DFT-r2SCAN predicts that Sr3FeVReO9 (space group P4mm, tetragonal) has a largest atomic magnetic moment of 3.71 Bohr magnetons, a volume magnetization μ$_{0M}$ of 0.00 T, a Fermi-level spin polarization magnitude of 0.00 % and a FM stabilisation energy against the most favourable competing order of -61 meV per magnetic atom. DFT-HSE06 predicts that TlPb$_{2}$InSe$_{4}$ (space group #12) has a calculated band-gap energy of 0.6 eV.